| Crystal | Symmetry | Case | Method | Remark | Result |
|---|---|---|---|---|---|
| amorphous InGaZnO4 of low density (5.53 g/cm³) | - | Zn atom (bonded to 4 O; 2.90 Å from the defect) at an O vacancy (charge +2; the missing O was bonded to 1 In and 2 Ga; nearest metals In at 2.3 Å, Ga at 2.5 Å, Zn at 2.9 Å, Ga at 3.1 Å and Ga at 3.5 Å) | r2SCAN | not checked against measurements; a learned potential made the glass; without the cell's charged background, about 0.2 eV higher per unit of positive charge; with the core hole its sign may differ | Zn 1s binding energy shift in the initial-state approximation, relative to the Zn mean in the pristine film -0.30 eV; initial-state zinc 1s core-electron binding energy minus that of the same atom without the defect -0.23 eV |
| Si(100)-(2×1), with one H on each dimer atom | - | reaction Si-H* + HfCp2Me2 → Si-Hf(C5H5)2Me* + CH4 (HfCp2Me2 = bis(cyclopentadienyl)dimethylhafnium), 1.18 nm² cell | ωB97M-V//r²SCAN+rVV10 | r2SCAN+rVV10 missed its lab check on barriers | activation energy from the adsorbed state 1.15 eV; saddle-point energy relative to the isolated reactants 0.47 eV |
| non-crystalline In–Ga–Zn oxide with [In]:[Ga]:[Zn] = 1:2:1 | - | O atom (bonded to 1 In and 2 Ga; 1.95 Å from the defect) at interstitial H (charge +1; as a hydroxyl; nearest metals Zn at 2.3 Å, Ga at 2.5 Å, In at 2.7 Å, Zn at 2.8 Å and Ga at 3.0 Å) | r2SCAN | such values missed their lab check; a learned potential made the glass; includes a lasting rearrangement of the glass | oxygen-17 quadrupolar coupling C_Q 4.29 MHz; asymmetry parameter η of the electric field gradient tensor 0.72 |
| SiH3F adsorbed on Si-terminated Mo5Si3(110) | - | - | r²SCAN+rVV10//rev-vdW-DF2 | the same calculation in rev-vdW-DF2 missed its lab check | surface binding energy of the adsorbate, E<sub>b</sub> (negative if bound) -1.41 eV; formation energy relative to HF(g), SiH<sub>4</sub>(g) and H<sub>2</sub>(g) -2.56 eV |
| SiC | #216 | C-site Al at the (111) ISF, charge state -1 | r²SCAN (VASP) | - | Bader charge of Al at the site nearest the fault plane 1.9 e; distance from Al on the site closest to the fault plane to its nearest Si neighbor 2.177 angstrom; off-center displacement of Al at the site closest to the fault plane 0.02 angstrom; QTAIM charge of Al at a site remote from the fault 2.0 e; d<sub>min</sub>(Al–Si) far from the fault 2.180 angstrom; Al off-site displacement (far from the fault plane) 0.00 angstrom |
| the gas-phase dissociative electron attachment e⁻ + RhF(CO)3 → RhF(CO)2⁻ + CO | - | - | r²SCAN-D4//ωB97X-D3(BJ) | not checked against measurements | thermochemical threshold at 0 K -0.78 eV |
| F⁺ fragment ion production via e⁻ + TaF<sub>5</sub>(NH<sub>3</sub>) → TaF<sub>4</sub>(NH<sub>3</sub>) + F⁺ + 2e⁻ in the gas phase | - | - | PBE0-D3(BJ)//ωB97X-D3(BJ) | not checked against measurements | thermochemical threshold at 0 K 23.62 eV |
| monoclinic ZrO2 | P21/c | Ru on Zr's site, net spin 2 μB at charge 0 and 1 μB at charge -1 | DD-r²SCAN | from an extrapolated curve; such barriers missed their lab check, and real ones can be far lower | ΔE<sub>b</sub> for electron capture, q = 0 (classical, from potential energy curves along the configuration coordinate) 1.18 eV |
| Mo(110) with adsorbed CH<sub>3</sub>CH<sub>2</sub>C | - | - | optB88-vdW//rev-vdW-DF2 | the same calculation in rev-vdW-DF2 missed its lab check | formation energy w.r.t. CH<sub>4</sub>(g) + H<sub>2</sub>(g) 1.24 eV |
| the gas-phase dissociative ionization e⁻ + Ni(CO)3(NCMe) → Ni(CO)3 + MeCN⁺ + 2 e⁻ | - | NCMe: acetonitrile | B2GP-PLYP-D3(BJ)//ωB97X-D3(BJ) | not checked against measurements; the double hybrid and the other functionals disagree | thermochemical threshold at 0 K 13.20 eV |
| CoAl | #221 | slip by 1/2[1-11] on the (110) plane, ε<sub>⊥</sub> = +3% (tension positive), energies as enthalpies at the resulting constant normal stress | LDA on r²SCAN geometries | not checked against measurements | unstable stacking-fault energy, relaxed only along the normal 1226 mJ/m²; GSFE at full slip (normal relaxation only) 1168 mJ/m² |
| Hf(OMe)4 adsorbed on bare Ru(0001) | - | 0.99 intact molecules per nm² | vdW-DF2 | - | shortest Hf(adsorbate)-Ru(surface) bond length 2.71 angstrom |
| α-quartz SiO<sub>2</sub> | #154 | magnesium substitutional on silicon, net magnetization 1 μB (q = -1), 0 μB (q = -2) | HISS | such values missed their lab check | Franck–Condon relaxation energy in charge state -1 after a vertical transition from charge state -2 1.32 eV; Huang–Rhys factor in charge state -1, starting from the geometry of charge state -2 29; effective vibrational energy ħΩ of the charge -1 state along the -1/-2 configuration coordinate 38 meV; Franck–Condon relaxation energy in charge state -2 after a vertical transition from charge state -1 1.68 eV; Huang–Rhys factor in charge state -2, starting from the geometry of charge state -1 32; effective vibrational energy ħΩ of the charge -2 state along the -1/-2 configuration coordinate 46 meV |
| Nb | #229 | - | r2SCAN | not checked against measurements | bulk ballistic conductance per unit area along [011] at 300 K 1.85 ×10¹⁵ S/m² |
| reaction B(PH<sub>3</sub>)(g) + e⁻ → B⁺(g) + PH<sub>3</sub>(g) + 2e⁻ | - | - | ωB97M-V//ωB97X-D3(BJ) | not checked against measurements; a ground state's spin is unsure | thermochemical threshold at 0 K 8.63 eV |
| OH-terminated amorphous HfO<sub>2</sub> (6.7 OH nm⁻²) | - | F atom (bonded to Si) of intact adsorbed SiF4, coverage = 0.84/nm2 | r²SCAN on r²SCAN+rVV10 geometries | one small patch, and a learned potential made the glass | ground-state q<sub>Bader</sub>(F) -0.84 e; Bader charge of F with the core hole (hole charge included) 0.00 e; core-hole-induced increase in the adsorbate's Bader electron count (overestimates CT) 0.14 |
| HfO<sub>2</sub> with the monoclinic P21/c structure, Sr acceptors on 3.12% of the cation sublattice, O-site vacancies (1.56%) providing charge compensation | - | in-plane cell vectors of the polar phase's (111) plane scaled by +3% biaxial strain, own orientation of lowest energy, one special quasi-random Hf<sub>31</sub>SrO<sub>63</sub> cell | PBEsol | not checked against measurements | mean static relative permittivity at constant strain 19.5; static ε^S<sub>33</sub> in the film frame, long axis at ~55° and twofold axis at ~55° to the film normal, normal within the obtuse monoclinic angle 20.0; mean optical dielectric constant 5.02; lowest principal low-frequency permittivity at constant strain, electronic plus ionic 15.9; intermediate principal value of the clamped static dielectric tensor 20.5; largest principal static dielectric constant at fixed strain 22.0 |
| amorphous indium gallium zinc oxide (In:Ga:Zn = 5:1:3 in atomic ratio) with interstitial oxygen | - | site hosting a peroxo group at net defect charge 0, with Ga–O (1.87 Å) and In–O (2.20 Å) bonds to one atom and two Zn–O bonds (1.98, 2.07 Å) to the other | HSE06 (relaxed in HSE06) | a learned potential made the glass; not checked against measurements, and a related check on crystals missed; one site in one model | effective electron–electron correlation energy U -0.45 eV |
| originally adsorbate-free β-Si<sub>3</sub>N<sub>4</sub>(10-10) with 2.3 × 10¹⁴ N atoms/cm² each replaced by 3 Cl | - | cell area 1.32 nm² | r²SCAN+rVV10 | a rebuilt layer, which a real surface needn't reach; from a provisional projection | mean ICOHP per Cl-Si bond, added Cl with 1 Si neighbors -7.89 eV; ICOBI bond index of the Cl–Si bonds, averaged over added Cl with Si coordination number 1 0.90 |
| O-terminated TiN(111) (1 ML of O on the sites of the next N layer, with H on one third of the O atoms) | - | O atom (bonded to Ru, and to 2 Ti of the surface) of intact adsorbed RuO4, coverage = 1.08/nm2 | r²SCAN ΔSCF on r²SCAN+rVV10 geometries | not checked against measurements; an idealized termination; partly dissociated, with a bond stretched by over 18%; a bond of the surface opens | ΔBE(O 1s) vs. O bonded to Ru in RuO<sub>4</sub>(g) (adsorbate-free surface work function Φ added) -5.61 eV; initial-state contribution to the O 1s core-level shift relative to O bonded to Ru in gas-phase RuO<sub>4</sub>, with the work function of the adsorbate-free surface added -3.08 eV; final-state component ΔE<sub>final</sub> of the O 1s shift from O bonded to Ru in RuO<sub>4</sub> gas, after addition of the work function of the surface without adsorbate -2.53 eV |
| gaseous Ru(CNMe) | - | name: (methyl isocyanide)ruthenium | PBE0-D3(BJ)//ωB97X-D3(BJ) | not checked against measurements | IE_v 6.40 eV; AIE 6.30 eV; vertical electron affinity 0.40 eV; electron affinity (adiabatic) 0.77 eV; E(neutral) − E(anion) at the anion's equilibrium geometry 0.95 eV |
| LiPt<sub>2</sub> | #227 | r2SCAN-relaxed structure | r²SCAN with spin–orbit coupling | - | ⟨v<sub>F</sub>⟩ 6.78 ×10⁵ m/s |
| Ga dangling bond back-bonded to three N atoms near the interface of SiO<sub>2</sub> on the polar faces of GaN | - | Ga-face GaN(0001)/SiO<sub>2</sub>, interface no. 1, 0.7 Å on the GaN side | HSE06 | one site in one model | integrated spin density in charge state -1 0.00 μ_B; d(Ga–N), shortest bond of the Ga atom, q = -1 2.098 angstrom; IAO partial charge on Ga (charge state -1) 0.34 e |
| gas-phase dissociative ionization e⁻ + SiMe2(OSiMe3) → SiMe2 + OSiMe3⁺ (rearranged) + 2 e⁻ | - | - | ωB97M-V//ωB97X-D3(BJ) | not checked against measurements | thermochemical threshold at 0 K 10.36 eV |